Formula & Case & Method & Result \\
\hline
gaseous HfF4(NCMe)⁺ & doublet, rearranged, cation of: (acetonitrile)tetrafluorohafnium & ωB97X-D3(BJ) & shortest Hf–F interatomic distance 1.872 Å; d(Hf–N) 2.209 Å \\
gaseous HfF4(C2H4)⁺ & doublet, in loosely held pieces, cation of: (ethylene)tetrafluorohafnium & ωB97X-D3(BJ) & shortest Hf–F interatomic distance 1.884 Å; shortest Hf–C interatomic distance 4.096 Å \\
gaseous HfF4(SMe2)⁻ & doublet, in loosely held pieces, anion of: (dimethyl sulfide)tetrafluorohafnium & ωB97X-D3(BJ) & shortest Hf–F interatomic distance 1.946 Å; d(Hf–S) 2.520 Å \\
gaseous HfF4(py) & name: tetrafluoro(pyridine)hafnium & ωB97X-D3(BJ) & shortest Hf–F bond length (central atom to ligand) 1.921 Å; maximum Hf–F distance (central atom to ligand) 1.932 Å; d(Hf–N) 2.404 Å; smallest F–Hf–F bond angle 98 °; largest F–Hf–F bond angle 122 °; minimum F-Hf-N angle 81 ° \\
gaseous HfF3(NH2)⁻ & doublet, anion of: amidotrifluorohafnium & ωB97X-D3(BJ) & shortest Hf–F bond length (central atom to ligand) 1.979 Å; maximum Hf–F distance (central atom to ligand) 1.989 Å; d(Hf–N) 2.088 Å; smallest F–Hf–F bond angle 93 °; largest F–Hf–F bond angle 173 °; minimum F-Hf-N angle 89 ° \\
gaseous HfF4(C2H4)⁻ & doublet, anion of: (ethylene)tetrafluorohafnium & ωB97X-D3(BJ) & shortest Hf–F bond length (central atom to ligand) 1.969 Å; maximum Hf–F distance (central atom to ligand) 1.990 Å; shortest Hf–C bond length (central atom to ligand) 2.429 Å; maximum Hf–C distance (central atom to ligand) 2.436 Å; smallest C2H4-Hf-F angle 85 degrees; largest C2H4-Hf-F angle 124 degrees \\